- CH$_4$ on CH$_3$-precovered Mo(110) (5.3 CH$_3$/nm²), 1.12 nm² cell: rev-vdW-DF2 (remark: this method missed its lab check on clean surfaces) binding energy to the surface (negative if bound) -0.13 eV, ΔE$_{ads}$ relative to the clean surface (positive = weaker adsorption) -0.01 eV
- α-cristobalite SiO$_2$(101) with 4.9 Si-CH$_3$ per nm² and adsorbed XeF$_2$, coverage 0.61 per nm², intact: ωB97M-V//r2SCAN+rVV10 (remark: not checked against measurements; at best metastable, as a reacted form is lower in r2SCAN+rVV10) ΔE$_{ads}$ (negative means binding) -0.31 eV
- atomic H adsorbed on hydroxylated wurtzite ZnO(10-10), with 3.0 terminal OH, 3.0 bridging OH and 3.0 H2O per nm², coverage 0.75 per nm²: r2SCAN+rVV10 (remark: not checked against measurements; a self-trapped state could be lower; the gap nearly closes, so it's sensitive to the cell and method) ΔE$_{ads}$ (negative means binding) -2.12 eV, E$_{ad}$ referenced to 0.5 H$_2$ 0.21 eV
- Hf(NEt2)4 adsorbed on bare Ru(0001), coverage 0.63 per nm², intact: vdW-DF2 (remark: the same calculation in r2SCAN+rVV10 missed its lab check) ΔE$_{ads}$ (negative means binding) -0.78 eV
- SiH2(NHtBu)2 adsorbed on amorphous Al2O3 with 7.2 F per nm², coverage 0.45 per nm², intact: HSE06-D3//r2SCAN+rVV10 (remark: not checked against measurements; one small patch, and a learned potential made the glass; the surface is metastable, as it has a lower form; a bond of the surface opens) ΔE$_{ads}$ (negative means binding) -2.08 eV
- HfF$_4$ on β-Si$_3$N$_4$(0001) with surface coverages of 6.0 NH$_2$/nm² and 6.0 NH/nm², coverage 0.67 per nm², intact: rev-vdW-DF2//r2SCAN+rVV10 (remark: not checked against measurements) ΔE$_{ads}$ (negative means binding) -1.32 eV
- acetone adsorbed on amorphous HfO2 with 6.7 OH per nm², coverage 0.84 per nm², intact: ωB97M-V//r2SCAN+rVV10 (remark: not checked against measurements; one small patch, and a learned potential made the glass; a bond of the surface opens) ΔE$_{ads}$ (negative means binding) -1.08 eV
- TiI4 on a C54 TiSi2(131) surface terminated by both Si and Ti atoms (indexed with a < b < c): RPBE//rev-vdW-DF2 (remark: the same calculation in rev-vdW-DF2 missed its lab check; some starts fell apart, so it may be short-lived) binding energy to the surface (negative if bound) -1.98 eV, formation energy E$_f$ with respect to solid titanium and gaseous HI and H$_2$ -6.35 eV
- CrCp2 adsorbed on bare Cu(111), coverage 1.14 per nm², intact: vdW-DF2 (remark: the same calculation in r2SCAN+rVV10 missed its lab check) ΔE$_{ads}$ (negative means binding) -0.69 eV
- SiH4 adsorbed on Si(100)-(2×1), with one H on each dimer atom, coverage 0.85 per nm², intact: r2SCAN+rVV10 (remark: not checked against measurements) ΔE$_{ads}$ (negative means binding) -0.19 eV
- AlMe3 adsorbed on bare anatase TiO2(101), coverage 0.86 per nm², intact: HSE06-D3//r2SCAN+rVV10 (remark: not checked against measurements; counts from the monomer, though the vapour can be largely dimers) ΔE$_{ads}$ (negative means binding) -1.80 eV
- SiMe3(OH) adsorbed on TiN(111), with a full layer of NH in the places of the next N, coverage 1.08 per nm², intact: r2SCAN+rVV10 (remark: not checked against measurements; an idealized termination) ΔE$_{ads}$ (negative means binding) -0.65 eV
- GaEt3 adsorbed on hydroxylated hexagonal La2O3(0001), with 10.0 OH per nm², coverage 0.83 per nm², intact: ωB97M-V//r2SCAN+rVV10 (remark: not checked against measurements; one of several forms of this termination; the surface is metastable, as it has a lower form) ΔE$_{ads}$ (negative means binding) -1.75 eV
- H$_2$O on the (001) face of fluorinated monoclinic ZrO$_2$ with 7.5 bridging F/nm², coverage 0.93 per nm², intact: rev-vdW-DF2//r2SCAN+rVV10 (remark: not checked against measurements) ΔE$_{ads}$ (negative means binding) -1.10 eV
- BH2Cl adsorbed on Ir(111): RPBE//rev-vdW-DF2 (remark: the same calculation in rev-vdW-DF2 missed its lab check) binding energy to the surface (negative if bound) -1.23 eV, formation energy referenced to gas-phase BH$_3$, HCl and H$_2$ -2.11 eV
- AlMe2Cl adsorbed on a free monolayer of MoS2, with one top S in 16 missing, coverage 0.72 per nm², intact: rev-vdW-DF2//r2SCAN+rVV10 (remark: not checked against measurements; counts from the monomer, though the vapour can be largely dimers) ΔE$_{ads}$ (negative means binding) -0.65 eV
- SiH2(NHtBu)2 adsorbed on Si0.5Ge0.5(100)-(2×1), with one H on each dimer atom, coverage 0.41 per nm², intact: ωB97M-V//r2SCAN+rVV10 (remark: not checked against measurements; one random arrangement of the alloy) ΔE$_{ads}$ (negative means binding) -0.65 eV
- AlMe2Cl adsorbed on Ge(111), with one H on each top Ge atom, coverage 0.80 per nm², intact: HSE06-D3//r2SCAN+rVV10 (remark: not checked against measurements; counts from the monomer, though the vapour can be largely dimers) ΔE$_{ads}$ (negative means binding) -0.67 eV
- ZnCl2 adsorbed on hydroxylated β-Ga2O3(010), with 5.8 terminal OH and 5.8 bridging OH per nm², coverage 0.73 per nm², intact: ωB97M-V//r2SCAN+rVV10 (remark: not checked against measurements; partly dissociated, with a bond stretched by over 18%) ΔE$_{ads}$ (negative means binding) -1.94 eV